Calculations on the Na_i–C_Si complex in alpha-quartz silicon dioxide [P3_221] (in its lowest form at each charge) with HSE06 (remark: the pair may not be bound; the supercell may bias an open shell's anisotropy; it may have changed its form; not checked against measurements) yield a formation enthalpy change of the defect in charge state +2 with -2% equibiaxial strain in the (001) plane, Fermi energy at the valence-band edge of -6 meV.